Ge2Te3 (R-3) by r2SCAN+rVV10 → bulk elastic modulus 14 GPa